Calculated properties

Fe2CoPd [P4/mmm], (110) surface, 5.8 Å film / GGA-PBE / vacuum work function 4.71 eV
BaFe2OS2 [Pmmn] / GGA-PBEsol / net magnetization 1.32 Bohr magnetons per atom
indium bismuthide, film, in (100) orientation,, approx. thickness 7 Å, P instead of the outermost Bi / GGA-PBE (remark: doubtful: the gap is so narrow that the bands may be crossed or inverted) / calculated smallest valence-to-conduction band gap at the same k-point 0.259 eV
TaTi2Si3C6 [P3m1] / TPSS (remark: doubtful) / electronic density of states near the Fermi level (within about 0.4 eV) 0.176 states/eV per atom
cesium bisulfate [P21/c] / GGA-PBE / calculated E_g 5.79 eV
RuCuAl2 [P4/mmm], Cd(Al) center, 1/16 substitution / r²SCAN / a-axis length 4.174 Å / lattice constant c 3.040 Å / mean dopant-site bond length (CN = 8) 2.658 Å / volume change per atom 1.626 %
HfTaSe4 [P2/m] / PBE+D3(BJ) / mean layer spacing 6.086 Å
ZrPt3Si4 [Pm], Ta(Zr) center, -3% biaxial strain in the (001) plane (indexed on the ordered cell), 1 in 4 / GGA-PBEsol / electronic density of states near the Fermi level (within about 0.4 eV) 0.449 states/eV per atom
BiSbTe3 [C2/m], ultrathin sheet, layer number N = 1 / PBE+D3(BJ) / average electron effective mass 0.10 m_e
CuPt-ordered AlGaAs2 [R3m], (11-20) surface, 4.0 Å film / GGA-PBE / electron affinity 3.71 eV
ordered In0.2Ga0.4Al0.4As [R3m] / SCAN / calculated largest spacing between adjacent energy levels near the Fermi level 0.591 eV / calculated energy of the lowest unoccupied state relative to the highest occupied state 0.591 eV
Pt3TeSSe4 [Cm], neutral Te(Pt) center (next to 2 S and 4 Se), periodic cell with 27 atoms / DFT-LDA / electronic density of states near the Fermi level (within about 0.4 eV) 0.287 states/eV per atom
CaLaAlO4 [I4mm], (1 0 0) facet, 9.3-Å-thick slab / PBEsol+D3(BJ) / E_vac − E_VBM 4.41 eV
4H-Ag [P63/mmc], (0001) surface, 7.3 Å film / GGA-PBE / γ_surf 0.72 J/m^2 [observed: Ag (Fm-3m): mean surface energy 1.14 J/m² (crystal-vapor)]
ordered In0.5Al0.5P [Pmc21], (0 1 0) facet, 20.8-Å-thick slab / GGA-PBEsol / electron affinity 3.99 eV
Al2O3 [R3m], (11-20) surface, 7.5 Å film / GGA-PBEsol / electron affinity 3.52 eV [observed: Al2O3 (amorphous): electron affinity 3 eV]
ZrOSe [P213], (001) surface, 11.6 Å film / GGA-PBEsol / γ_surf 1.27 J/m^2
SiGe [P3m1], (11-20) surface, 7.9 Å film, hydrogen-capped / HSE03 / E_vac − E_VBM 4.95 eV
Sn4CuAu3 [P-3m1] / GGA-PBEsol / calculated E_g 0.00 eV
NbWCN [Pmm2] / PW91 / electronic density of states near the Fermi level (within about 0.4 eV) 0.128 states/eV per atom
NbWAl10 [P312], neutral Nb(Al) center (site 1 of 5), 36-atom simulation cell, with respect to the elemental phases / DFT-LDA (remark: doubtful: it includes the strain energy of another functional's geometry) / energy of formation -0.79 eV
tetragonal ruthenium sesquisilicide, Co(Ru) center (6-fold site), 12.5% Co doping / GGA-PBEsol / a-axis length 5.526 Å / lattice constant c 8.776 Å / mean dopant-site bond length (CN = 6) 2.354 Å / volume change per atom -1.679 %
TaWS4 [P-6m2], As(S) center (next to 3 Ta), 1/16 substitution / r²SCAN / electronic density of states near the Fermi level (within about 0.4 eV) 0.340 states/eV per atom
Cd2STe [R3m], neutral Cd vacancy (next to 1 S and 3 Te), 28-atom cell / GGA-PBE (remark: doubtful) / cell spin magnetic moment 0.496 Bohr magnetons / largest local spin magnetic moment μ_spin 0.120 Bohr magnetons